Simulation summary

Task: estimate the HSE06+D3(BJ) result for PdNiTe₄ in P2/m, monoclinic.
Answer: ΔEf -0.39 eV/atom

Q: What does PBEsol give for Ba4BiTe2I in I4/mmm?
A: The ΔEf is -1.60 eV/atom.

Task: estimate the PBEsol result for Rh₁₀SnPb in C2/m, monoclinic (remark: doubtful: it relaxed to a cell whose proportions differ from the given one's by over 8%).
Answer: ΔEf -0.04 eV/atom

Q: What does PET-OMat-S (machine-learned potential) give for TiZr₄ in I4/m, tetragonal?
A: The ΔEf is 0.06 eV/atom.

Q: What does HSE06 give for TaMoN in P4/nmm (remark: doubtful: it includes the strain energy of another functional's geometry)?
A: The ΔEf is -0.86 eV/atom.

Task: estimate the r2SCAN+rVV10 result for WNi₃ in P6₃/mmc, hexagonal.
Answer: ΔEf 0.01 eV/atom

Task: estimate the RPA@r2SCAN result for VNbC2 in P-6m2.
Answer: ΔEf -0.32 eV/atom

Task: estimate the LDA result for Sr₂CaSbBr₃ in P4/mmm, tetragonal (remark: doubtful: it includes the strain energy of another functional's geometry).
Answer: ΔEf -1.92 eV/atom

Task: estimate the HSE06 result for Al₅Bi₂As₂Sb in R3m, rhombohedral.
Answer: ΔEf -0.26 eV/atom

Task: estimate the PET-OMAD-S (machine-learned potential) result for LuAgSSe in R-3m, rhombohedral.
Answer: ΔEf -1.08 eV/atom

Task: estimate the LDA result for Sc3Zn2Al in P-3m1.
Answer: ΔEf -0.40 eV/atom

Q: What does LDA give for Al2CO in P-4m2?
A: The ΔEf is -1.43 eV/atom.

Q: What does optB86b-vdW give for MoIr in Cmmm, orthorhombic (remark: doubtful: it includes the strain energy of another functional's geometry)?
A: The ΔEf is -0.22 eV/atom.

Task: estimate the PBEsol+D3(BJ) result for Ba₄Ge₂SeS₇ in P1, triclinic (remark: doubtful: it includes the strain energy of another functional's geometry).
Answer: ΔEf -1.68 eV/atom

Task: estimate the HSE06 result for GeSi₄C₄Sn in I-4, tetragonal.
Answer: ΔEf 0.17 eV/atom

Task: estimate the r2SCAN+D4 result for Al₂S₂BrI in Pmm2, orthorhombic.
Answer: ΔEf -1.25 eV/atom

Task: estimate the SCAN+rVV10 result for AsInO₃ in Pna2₁, orthorhombic (remark: doubtful: it includes the strain energy of another functional's geometry).
Answer: ΔEf -1.57 eV/atom

Task: estimate the RPA@r2SCAN result for In₃BN₄ in P-43m, cubic.
Answer: ΔEf -0.01 eV/atom

Q: What does RPA@r2SCAN give for MgRuPtAl in F-43m, cubic?
A: The ΔEf is -0.71 eV/atom.

Task: estimate the PBEsol result for TiW₂Pt in Ama2, orthorhombic.
Answer: ΔEf -0.29 eV/atom

Task: estimate the LDA result for LiNbO3-type MgSnO₃ (remark: doubtful: it includes the strain energy of another functional's geometry).
Answer: ΔEf -2.45 eV/atom

Task: estimate the PET-OMAD-S (machine-learned potential) result for BaMgPd2Cd2 in P-3m1.
Answer: ΔEf -0.42 eV/atom

Q: What does OFR2 give for Hf₂Nb₂CN₃ in Pmmm, orthorhombic?
A: The ΔEf is -1.48 eV/atom.

Task: estimate the r2SCAN result for KHClI in Pm.
Answer: ΔEf -1.18 eV/atom

Task: estimate the MS1 result for AgPtCu₄ in F-43m, cubic.
Answer: ΔEf 0.03 eV/atom

Task: estimate the PBEsol result for AgScTe2 in P-4m2.
Answer: ΔEf -0.58 eV/atom

Q: What does LDA give for Ir₂CuPt in Fm-3m, cubic?
A: The ΔEf is 0.36 eV/atom.

Q: What does PBEsol give for Sr₂YAgSe₄ in P2/m, monoclinic?
A: The ΔEf is -1.58 eV/atom.

Q: What does PBEsol give for BaCaMgAu₂ in I-4m2, tetragonal?
A: The ΔEf is -0.59 eV/atom.

Task: estimate the r2SCAN+SOC result for Ta₄TiN₅ in P-6m2, hexagonal.
Answer: ΔEf -1.38 eV/atom

Q: What does r2SCAN give for NiAl₄Si in P4/mmm, tetragonal?
A: The ΔEf is -0.25 eV/atom.

Q: What does revTPSS give for SrY₂Al₉ in R-3m, rhombohedral (remark: doubtful: it includes the strain energy of another functional's geometry)?
A: The ΔEf is -0.34 eV/atom.